DFT results

Calculations on Al(CH₃)₂ClI* dissociating to Al(CH₃)ClI* + CH₃* on Al/Cu-terminated θ-CuAl₂ (101) with harmonic transition-state theory on r2SCAN+rVV10//rev-vdW-DF2 (remark: the same calculation in rev-vdW-DF2 missed its lab check on barriers; an earlier saddle may be higher) yield a decadic logarithm of the forward rate coefficient in s⁻¹ at 200 °C of 4.2, a decadic logarithm of the forward rate coefficient in s⁻¹ at 300 °C of 5.7, a decadic logarithm of the forward rate coefficient in s⁻¹ at 400 °C of 6.8 and a log₁₀(k_−1/s⁻¹), reverse step, per site with θ = 1 for each reacting adsorbate, T = 300 °C of 0.9.
Calculations on a free-standing 2.04 nm diameter [100] nanowire of Ir (Fm-3m) (88 atoms per repeat, 300 K, current along the wire) with r²SCAN (remark: not checked against measurements) yield a G_ball (ΔEF = -0.2 eV) of 35.1 G₀, a G_ball (ΔEF = -0.1 eV) of 34.7 G₀, a G_ball (ΔEF = +0.1 eV) of 31.1 G₀ and a G_ball (ΔEF = +0.2 eV) of 37.7 G₀.
With HISS + one-dimensional multiphonon theory with HSE06 coupling, we obtain for Cr_La in hexagonal lanthanum oxide (P3̄m1) (total spin moment of 3 μB in the 0 charge state and 4 μB in the -1 charge state) (remark: one vibration describes it poorly; the host also self-traps holes; from an extrapolated curve; other routes probably dominate; such values missed their lab check badly, and real capture can be far faster) a direct multiphonon hole capture cross-section at 300 K, charge state -1 of 7.7e-23 cm².
Calculations on Sr_La in rhombohedral perovskite lanthanum aluminate (total spin moment of 2 μB in the +1 charge state and 1 μB in the 0 charge state) with HISS (remark: from an extrapolated curve; such barriers missed their lab check, and real ones can be far lower) yield a classical hole trapping barrier from configuration-coordinate potential energy curves, defect charge 0 before capture of 0.11 eV and a Marcus activation energy for hole capture by the defect in charge state 0 of 0.12 eV.